Computed values

Na6OTe2 (space group Fm-3m) by r2SCAN+rVV10 => shear modulus 13 GPa, Young's modulus 32 GPa
LiAl2Te3I (space group Cm) by r2SCAN+rVV10 => shear modulus 12 GPa, Young's modulus 31 GPa
MgGa2SnN4 (space group Pc) by DFT-r2SCAN => shear modulus 86 GPa, Young's modulus 220 GPa
CaO (calcium oxide) by DFT-r2SCAN => shear modulus 82.1 GPa, Young's modulus 200 GPa; vs experiment: shear modulus 81.12 GPa (rock salt, 298 K, Hill average of single-crystal constants, pulse ultrasonics), Young's modulus 200 GPa (ceramic)
Fe5Al4Si (space group P4/mmm) by DFT-r2SCAN => shear modulus 100 GPa, Young's modulus 249 GPa
Ti5CuBi3 (space group P6_3/mcm) by DFT-r2SCAN => shear modulus 63 GPa, Young's modulus 158 GPa
LaPt6Ga4 (space group P-6m2) by DFT-r2SCAN => shear modulus 45 GPa, Young's modulus 125 GPa
SiSeS (space group P21/c) by DFT-r2SCAN => shear modulus 7 GPa, Young's modulus 16 GPa
Ba6Y2Ga4O15 (space group P2/c) by DFT-r2SCAN => shear modulus 51 GPa, Young's modulus 130 GPa
rock-salt yttrium antimonide by DFT-r2SCAN => shear modulus 40.4 GPa, Young's modulus 100 GPa
Li3AuBi (space group P21/m) by DFT-r2SCAN => shear modulus 17 GPa, Young's modulus 45 GPa
Sr2LuRuO6 double perovskite by DFT-r2SCAN => shear modulus 79 GPa, Young's modulus 202 GPa